Simulation summary

Within r2SCAN, TaTi$_2$ in Cmmm is found to have a density of 8.836 g/cm³, a mean distance to the nearest neighbour of 2.803 Å, a lattice constant a of 4.585 Å, a lattice constant b of 13.62 Å, a lattice constant c of 3.331 Å and a mean distance from the Ti site to its 8 nearest neighbours of 2.829 Å.
AlCu$_2$Sr$_2$ in Immm was studied in PBEsol, where its density equals 4.574 g/cm³, its mean distance to the nearest neighbour equals 2.792 Å, its lattice constant a equals 4.319 Å, its lattice constant b equals 5.840 Å, its lattice constant c equals 9.480 Å and its mean distance from the Cu site to its 10 nearest neighbours equals 3.029 Å.
Within PBEsol, CCr$_2$Sn in P6$_3$/mmc is found to have a density of 7.783 g/cm³, a mean distance to the nearest neighbour of 2.193 Å, a lattice constant a of 3.056 Å, a lattice constant c of 12.39 Å and a mean distance from the Cr site to its 3 nearest neighbours of 1.990 Å.
AlCuRh$_2$ in Fm$\bar{3}$m was studied in r2SCAN, where its density equals 9.495 g/cm³, its mean distance to the nearest neighbour equals 2.563 Å, its lattice constant a equals 5.918 Å and its mean distance from the Rh site to its 12 nearest neighbours equals 2.695 Å.